An O atom (bonded to 1 Ga and 3 Zn; 2.61 Å from the defect) at an O vacancy holding one H (charge -1; as H on metal; the missing O was bonded to 1 Ga and 2 Zn; nearest metals Zn at 1.6 Å, Ga at 1.7 Å, Zn at 2.1 Å, Zn at 2.8 Å and Zn at 3.7 Å) in underdense amorphous InGaZnO4 of density 5.24 g/cm³ was studied in HSE06 on r²SCAN geometries (remark: such values missed their lab check; a learned potential made the glass; it may ionize in a larger cell; metals trap two of the electrons, and in HSE06 such forms are almost never as stable as charge +1), where its ¹⁷O NMR quadrupolar coupling parameter C_Q equals 3.65 MHz.